r2SCAN meta-GGA predicts that Tm2CO (Fd-3m) (remark: 4f moments left out) has a total magnetic moment per atom of 0.00 μB per atom.
r2SCAN+U predicts that CaCoTc₂O₆ (Pmc2₁) (remark: the magnetic order is undecided) has a total magnetic moment per atom of 0.30 μB per atom.
r2SCAN meta-GGA gives full-Heusler Ba₂HgPb a total magnetic moment per atom of 0.00 μB per atom.
r2SCAN meta-GGA gives K3ScV2O8 (P-3m1) a total magnetic moment per atom of 0.00 μB per atom.
DFT (PBE) gives B1 scandium monoselenide a total magnetic moment per atom of 0.00 μB per atom.
r2SCAN meta-GGA gives ThTaON₂ (Pnma) a total magnetic moment per atom of 0.00 μB per atom.
r2SCAN+D4 predicts that Ge2Te (R3m) has a total magnetic moment per atom of 0.00 μB per atom.
r2SCAN meta-GGA predicts that Na₂Be₃H₈ (C2) has a total magnetic moment per atom of 0.00 μB per atom.
r2SCAN meta-GGA predicts that NaAgCu₂Se₂ (P4mm) has a total magnetic moment per atom of 0.00 μB per atom.
DFT (PBE) predicts that sodium thiocyanate (Pnma) has a total magnetic moment per atom of 0.00 μB per atom.
r2SCAN+rVV10 gives lithium dihydrogen arsenate (P4₂cm) a total magnetic moment per atom of 0.00 μB per atom.
r2SCAN meta-GGA gives Mg₃ZrCu₂ (P4/nmm) a total magnetic moment per atom of 0.00 μB per atom.